Calculated properties

near-interfacial H_i defect in an a-La2O3/a-SiO2 stack, on the a-La2O3 side, 5.3 Å from interface 2, bonds: 1 O at charge +1, 3 La at charge -1 by DFT-r2SCAN (remark: one site in one model; not converged with the cell's size; the same calculation in HSE06 missed its lab check) -> thermodynamic charge-state transition energy (+1/-1) measured from the valence band top of amorphous La2O3 2.52 eV
monoclinic (P21/c) Hf0.5Zr0.5O2 with Lu on 6.25% of the cation sites and compensating vacancies on 1.56% of the O sites, clamped to the polar phase's (111) plane at 0% biaxial strain, in its own lowest orientation, one quasi-random Hf15Zr15Lu2O63 cell by DFT-PBEsol (remark: not checked against measurements; the monoclinic phase is strongly distorted) -> film energy relative to the polar orthorhombic phase (Pca2_1) film 32.8 meV per formula unit
aqueous hydrolysis step [Ta(C4H3O6)(OH)3]⁻ + H2O → [Ta(C4H3O6)(OH)4]²⁻ + H⁺, ligand, in any protonation state: L-tartrate by r2SCAN-D4/SMD//B3LYP-D4 with 12 explicit outer waters (remark: the same calculation in ωB97M-V/SMD missed its lab check; the method's mean absolute error on like measurements is 2.6 log units) -> pKa value at 25 °C 7.5
the reaction SiH3N(CH3)2* → N(CH3)2* + SiH3* on Si-terminated MnP-type RhSi(011) (axes b < a < c) precovered with 10.1 F per nm², 1.58 nm² cell by optB88-vdW//rev-vdW-DF2 (remark: the same calculation in rev-vdW-DF2 missed its lab check on clean surfaces' barriers; the layer has a lower arrangement that the search missed; the barrier may be far too high, as the path may not begin at the reactant's lowest pose; the surface itself rearranges; counts from the reactant's rearranged layer; the top may be too high, as its layer is in a higher form than the reactant's; may include a further rebuilding of the surface; any barrier to entering the layer is left out; only an estimate, as no saddle converged; further bonds break past the saddle) -> saddle-point energy with respect to the gaseous reactant -0.75 eV
orthorhombic Hf0.5Zr0.5O2(100) on amorphous SiO2, O atom (bonded to 1 Zr at 2.05 Å, 2 Hf at 2.08 to 2.20 Å and 1 La at 2.73 Å; bonded to the added La; 2.8 Å into the orthorhombic Hf0.5Zr0.5O2 from the interface) at an O vacancy with 2 La in place of Zr and Hf beside it (charge 0; 0.8 Å into the orthorhombic Hf0.5Zr0.5O2 from the interface) in a stack by PBEsol ΔSCF on HSE06 geometries (remark: atoms' shifts narrowly missed their lab check; one small model of the interface; the alloy is an ordered stand-in) -> O 1s core-level shift relative to the same atom in the defect-free structure -0.44 eV, initial-state O 1s binding energy shift relative to the same atom in the defect-free structure -0.38 eV, final-state contribution to the O 1s core-level shift relative to the same atom without the defect -0.06 eV
t-Hf0.5Zr0.5O2 (001) slab in vacuum (P42/nmc, 6 cation layers), indexing cell 3.6 × 3.6 × 5.2 Å, alternate-plane Hf/Zr order, substitution per face: 1 × (2 Cl for one O) per 26 Å² by HSE06 on r2SCAN+rVV10 geometries (remark: not checked against measurements; it may have no barrier to the lower form; only metastable) -> surface energy per unit area (mean of both faces, relative to the crystal and free HCl and H2O at 0 K) 1.23 J m⁻², E_form referenced to monoclinic P21/c bulk and free molecular HCl and H2O at 0 K 451.8 meV per cation
the reaction CH2C(CH)CH2* → CH2C(CH)CH* + H* on Al/Ru-terminated RuAl(110) by RPBE//rev-vdW-DF2 (remark: not checked against measurements) -> reaction energy at infinite separation of the adsorbed species 0.16 eV
beta-gallium oxide, (C_O–Be_Ga) defect complex, charge +1, at a 4-fold site of Ga, 4-fold site of Ga and a 3-fold site of O, C1 symmetry by DFT-r2SCAN -> d(C–O) at the defect 1.273 angstrom, average distance between the defect Be atom and 2 neighboring O atoms 1.529 angstrom, net spin magnetic moment 0 μ_B
gaseous Ga(OEt)3, name: triethoxogallium by binary-encounter-Bethe (BEB) theory on G0W0 levels//ωB97X-D3(BJ) (remark: this method missed its lab check) -> total electron-impact ionization cross section at the peak 25.6 Å²
α-Al2O3 [R-3c], interstitial Fe, neutral, 2 unpaired electrons by DFT-r2SCAN -> smallest eigenvalue of the on-site force-constant matrix of Fe 8.9 eV/Å², Fe self-force constant in the principal direction of intermediate stiffness 8.9 eV/Å², on-site force constant of Fe along the stiffest direction 25.2 eV/Å²
amorphous Ga-Zn oxide (Ga:Zn = 1:1), O atom (bonded to 1 Ga and 3 Zn at 1.84 to 2.10 Å), defect-free, quenched sample 8 by r2SCAN with semicore states (remark: such values missed their lab check; a learned potential made the glass) -> ¹⁷O QCC (C_Q) -3.16 MHz
a Ga vacancy with added H near the interface of amorphous HfO2 on amorphous InGaZnO4, 1.0 Å into the amorphous InGaZnO4 from interface 1 by DFT-HSE06 (remark: one site in one model; includes a wider rearrangement of the stack; an unsure charge correction; its depth differs with its charge; this method missed its lab check) -> thermodynamic charge-state transition energy (+3/+1) measured from the valence band top of amorphous InGaZnO4 1.29 eV